DFT results

Si4O5N2 on Si(001), O atom (bonded to 3 Si at 1.75 to 1.92 Å; 4.7 Å from the defect's centre; 0.7 Å into the amorphous Si4O5N2 from the interface) at an N vacancy (charge +1; 1.6 Å into the amorphous Si4O5N2 from the interface) in a stack / PBEsol ΔSCF on HSE06 geometries (remark: atoms' shifts narrowly missed their lab check; one small model of the interface) / O 1s core-level shift relative to the same atom in the defect-free structure 1.84 eV / initial-state term of ΔEB(O 1s) relative to the same atom in the defect-free model 2.30 eV / final-state relaxation contribution to the O 1s BE shift vs. the same atom with no defect -0.46 eV